Computed values

rev-vdW-DF2 gives the reaction CH3C(N)NCHO* + O* → CH3C(N)NCO* + OH* on the Cu(111) surface a C-H distance in the transition state (breaking bond) of 1.46 Å, a H-O distance in the transition state (forming bond) of 1.18 Å, a magnitude of the transition state's imaginary frequency (rigid slab) of 1434 cm-1, a net Bader charge on the adsorbate in the transition state of -1.88 e and a zero-point correction to the forward barrier of -0.18 eV.
r2SCAN+rVV10 gives an isolated slab of 6 cation layers cut parallel to the (001) plane of β-Ga2O3 (space group C2/m) (indexed on a 12.2 × 3.0 × 5.8 Å cell, in-plane lattice relaxed, with areas as cut, bare) (remark: not checked against measurements) a mean bond length of O bound to 2 cations (at the surface) of 1.76 Å, a mean Bader charge of O bound to 2 cations (at the surface) of -1.22 e, a mean bond length of O bound to 3 cations (at the surface) of 1.94 Å, a mean Bader charge of O bound to 3 cations (at the surface) of -1.25 e, a mean bond length of O bound to 4 cations (at the surface) of 2.06 Å and a mean Bader charge of O bound to 4 cations (at the surface) of -1.30 e.
r2SCAN ΔSCF predicts that a Ga atom (neighbours O at 1.88, 1.91, 1.92 and 2.04 Å; H at 1.74 Å; nearest metal Zn at 2.90 Å; 1.74 Å from the defect) at an O vacancy holding one H (charge +1; as H on metal; the missing O was bonded to 1 In, 1 Ga and 2 Zn; nearest metals Ga at 1.9 Å, Zn at 2.0 Å, In at 2.5 Å, Zn at 2.6 Å and Zn at 3.3 Å) in amorphous 1:1:4 indium-gallium-zinc oxide (remark: not checked against measurements; a learned potential made the glass; without the cell's charged background, about 0.2 eV higher per unit of positive charge) has a core-level Ga 2p binding-energy shift (relative to its element's mean in the defect-free film) of 0.31 eV.
ωB97M-V/SMD//B3LYP-D4 predicts that the aqueous oxidation of the Si-Si bond of SiH2(SiH3)-SiH3 (a cluster model of silicon) by H2SO5 (3 further explicit waters, etchant at 1 mol/L, its parts already together, one-step oxidation) (remark: this method missed its lab check) has a Gibbs energy barrier at 25 °C (largest rise from the reactants or any minimum reached first) of 135.1 kJ/mol and a log10 of the Eyring rate per bond in s⁻¹ (25 °C, 1 mol/L of preassociated etchant) of -10.9.
ωB97X-D3(BJ) gives gaseous Ru(C2H4)(CO)3⁻ (doublet, anion of: tricarbonyl(ethylene)ruthenium) a lowest Hirshfeld spin population on one carbonyl ligand of 0.09 and a highest Hirshfeld spin population on one carbonyl ligand of 0.13.
DFT-r2SCAN gives Al substituting for Si at the Σ9 (221)[1-10] symmetric tilt grain boundary in fluorite CoSi2 (one solute atom per 1.27 nm²) (remark: not checked against measurements) a Rice-Wang change in the work of separation per solute atom (negative if embrittling) (solute left where the cleavage finds it) of 0.32 eV, a change in the work of separation per area (solute left where the cleavage finds it) of 0.04 J/m² and a free-surface segregation energy from a substitutional site in bulk CoSi2 (negative if bound) (solute left where the cleavage finds it) of -0.07 eV.
r2SCAN+rVV10 gives an O vacancy near the interface between amorphous HfO2 and monolayer WS2, HfO2 on top (1.1 Å into the amorphous HfO2 from interface 1, total charge +1, reaction: H in the O vacancy → the vacancy + H on a nearby anion) (remark: one path at one site in one model; a lower spin state wasn't relaxed; not checked against measurements) a forward barrier of 2.84 eV, a reverse barrier of 0.70 eV and a reaction energy (final less initial state) of 2.14 eV.
rev-vdW-DF2 gives an ordered monolayer of the phosphonic acid C12H11O3P (R-PO(OH)2 → RPO3H* + H*, R = biphenyl-4-yl, H* on a surface anion) on bare (001)-oriented monoclinic WO3 surface (remark: not checked against measurements; a small difference, which magnifies errors; at one density or more, protons moved, so the layer isn't quite the equation's product) a reaction energy per added molecule (on going from 1.84 to 3.69 per nm², negative if favourable) of -2.7 eV.
DFT-r2SCAN gives V_GaH_3 near the interface of amorphous Al2O3 on amorphous InGaZnO4 (0.4 Å into the amorphous InGaZnO4 from interface 1) (remark: one site in one model; includes a wider rearrangement of the stack; not checked against measurements) a passivation reaction energy (negative if exothermic) exchanging atoms with H2 molecules (Fermi level at mid-gap of amorphous InGaZnO4) of -5.93 eV.
r2SCAN+rVV10 gives a supported Rh_2 cluster on hydroxylated α-Al2O3(0001) at a bridging-OH density of 15.3 nm⁻² (lowest form found, unreacted with the surface) (remark: this method missed its lab check) a binding energy per atom against isolated adatoms (positive if bound) of 0.91 eV, an energy to detach one atom as an isolated adatom of 1.81 eV, an energy per atom relative to the bulk metal of 3.77 eV and a binding energy per atom against free atoms (positive if bound) of 2.01 eV.
r2SCAN-D4//PBE0-D3(BJ) gives the gas-phase reaction GeH3(NEt2) → GeH2 + HNEt2 (remark: not checked against measurements) an activation enthalpy at 298 K (one step) of 192.7 kJ/mol.
DFT-r2SCAN gives a Zn atom (bonded to 4 O; 2.54 Å from the defect) at an O vacancy (charge +2; the missing O was bonded to 2 In and 2 Zn; nearest metals In at 1.8 Å, Zn at 2.2 Å, Zn at 2.5 Å, In at 2.9 Å and Zn at 3.2 Å) in amorphous oxide of In and Zn in the atomic ratio 1:5 (remark: not checked against measurements; a learned potential made the glass; without the cell's charged background, about 0.2 eV higher per unit of positive charge; with the core hole its sign may differ) an initial-state Zn 1s binding-energy shift (relative to its element's mean in the defect-free film) of 0.12 eV and an initial-state Zn 1s binding-energy shift (relative to the same atom without the defect) of 0.11 eV.
DFT-r2SCAN gives a Zn atom (bonded to 4 O; 3.13 Å from the defect) at an O vacancy holding two H (charge +2; as one H on metal and a hydroxyl; the missing O was bonded to 2 Ga and 1 Zn; nearest metals Ga at 1.8 Å, Ga at 1.9 Å, Zn at 2.1 Å, Ga at 2.5 Å and Ga at 3.7 Å) in amorphous 2:1:1 indium-gallium-zinc oxide (remark: not checked against measurements; a learned potential made the glass; without the cell's charged background, about 0.2 eV higher per unit of positive charge; with the core hole its sign may differ) an initial-state Zn 1s binding-energy shift (relative to its element's mean in the defect-free film) of 0.02 eV and an initial-state Zn 1s binding-energy shift (relative to the same atom without the defect) of -0.06 eV.
LAK on r2SCAN geometries predicts that an In atom (neighbours O at 2.09, 2.09, 2.15, 2.19 and 2.26 Å; nearest metal Zn at 2.96 Å; 4.9 Å from the defect) at an O vacancy (charge +1; the missing O was bonded to 2 In, 1 Ga and 1 Zn; nearest metals Ga at 1.8 Å, In at 2.2 Å, In at 2.6 Å, Zn at 2.7 Å and Ga at 3.7 Å) in amorphous 3:1:2 indium-gallium-zinc oxide (remark: not checked against measurements; a learned potential made the glass; it may ionize in a larger cell; the isotropic part lacks core polarization; this form is never the stable one in HSE06) has an isotropic ¹¹⁵In hyperfine coupling of 43.2 MHz, a principal ¹¹⁵In hyperfine value (smallest in size) of 42.4 MHz, a principal ¹¹⁵In hyperfine value (middle in size) of 42.5 MHz and a principal ¹¹⁵In hyperfine value (largest in size) of 44.8 MHz.
r2SCAN-D4//ωB97X-D3(BJ) gives the BBr2 + SH dissociation channel of the isolated BBr2(SH) molecule (remark: not checked against measurements) a bond dissociation energy at 0 K of 4.26 eV.
LAK ΔSCF on r2SCAN geometries predicts that a Ti atom (bonded to 5 N at 2.08 to 2.15 Å and 1 O at 2.14 Å; bonded to the added O; 2.1 Å into the electrode from the electrode's outer plane against the amorphous SiO2) at O on N's site (4.2 Å into the electrode from the electrode's outer plane against the amorphous HfO2) in a stack of a-HfO2 and a-SiO2 between two TiN(001) electrodes (+1.7 O/nm²) (remark: atoms' shifts narrowly missed their lab check; one small model of the interface) has a core-level Ti 2p3/2 binding energy (from the Fermi level, calibrated to one measured line) of 454.87 eV and a core-level Ti 2p binding-energy shift (relative to the mean line inside the electrode without the defect) of -0.13 eV.
r2SCAN on r2SCAN+rVV10 geometries predicts that the reaction Si-CH3 + HBr → Si-Br + CH4 of one molecule with one Si-CH3 bond in OSG network (SiCOH) of composition Si27C18O45H54 with 1.5 silicon atoms per CH3 group (at one 1.83 Å bond picked as typical, with the attacked Si bonded to 3 O and 1 C, and the leaving C to 3 H and 1 Si at angles of 109°, 110° and 113° to the bond) (remark: the same calculation in r2SCAN+rVV10 missed its lab check on reaction energies; the glass is a bond-switching model) has a reaction energy (from the free gas and the empty glass, with the by-product removed to the gas, negative if favourable) of -0.90 eV.
RPBE//rev-vdW-DF2 predicts that the elementary step CH3CCC(CH3)O* → CH3CCCCH3* + O* at the Al/Rh-terminated (110) surface of RhAl has an activation barrier from the adsorbed reactant of 1.26 eV and an energy of the transition state relative to the gas-phase reactant of -0.18 eV.
transition-state theory on rev-vdW-DF2//r2SCAN+rVV10 gives the reaction [C4H9O3P]H* + Hf(NMe2)4 → [C4H9O3P]Hf(NMe2)3* + HNMe2 (Hf(NMe2)4 = tetrakis(dimethylamido)hafnium) at a full inhibitor layer of butylphosphonic acid (bound by BuPO3H2 + H* → PC4H10O3* + H2; 5.1 per nm²), less one molecule per cell, on Si(100)-(2×1), with one H on each dimer atom (1.18 nm² cell, gas at 10 Pa) (remark: not checked against measurements; with estimated vibrations) a Arrhenius activation energy of the reaction from the adsorbed state (250 °C) of 1.50 eV, a log10 of the rate constant of the reaction from the adsorbed state in s⁻¹ (250 °C) of -5.3, a log10 of the reverse rate constant in s⁻¹ (250 °C) of 7.2 and a log10 of the reaction probability per collision (250 °C) of -19.6.
PBE0-D3(BJ)/SMD//B3LYP-D4 with no outer waters predicts that the aqueous conversion of [Sn(OH)2(H2O)] (distorted trigonal pyramidal, singlet) to [Sn(OH)2] (bent, singlet) (balanced by liquid water) (remark: not checked against measurements) has a standard Gibbs energy change at 25 °C of 10.9 kJ/mol.
scalar-relativistic CCSD(T) gives the Be–I pair (neutral atoms, isolated) (lowest electronic state found, relative to the separate atoms) (remark: not checked against measurements) an interaction energy (0.45 Å apart) of 652.0 eV, an interaction energy (0.5 Å apart) of 495.9 eV, an interaction energy (0.6 Å apart) of 293.7 eV, an interaction energy (0.7 Å apart) of 179.2 eV, an interaction energy (0.8 Å apart) of 113.9 eV and an interaction energy (0.9 Å apart) of 75.37 eV.
LAK ΔSCF on r2SCAN geometries predicts that an O atom (of a hydroxyl; neighbours In at 2.15 Å (which has 6 O), In at 2.18 Å (6 O), In at 2.54 Å (6 O); H at 0.993 Å; 0.99 Å from the defect) at interstitial H (charge +1; as a hydroxyl; nearest metals In at 2.6 Å, Zn at 2.6 Å, In at 2.7 Å, In at 2.9 Å and In at 3.0 Å) in amorphous oxide of In and Zn in the atomic ratio 1:1 (remark: a learned potential made the glass; includes a lasting rearrangement of the glass; without the cell's charged background, about 0.2 eV higher per unit of positive charge) has a core-level O 1s binding-energy shift (relative to its element's mean in the defect-free film) of 1.54 eV.
r2SCAN+rVV10 gives the etch reaction HfF4(s) + HBr(g) → HfF3Br(g) + HF(g) of HfF4(s) [C2/c] an overall reaction energy per atom removed of 2.90 eV.
rev-vdW-DF2 predicts that SiH2OC(CH3)(CHC(CH3)(O))/Pt(111) (remark: this method missed its lab check; some starts fell apart, so it may be short-lived) has a formation energy (against CH4(g), H2O(g), SiH4(g) and H2(g)) of 2.50 eV.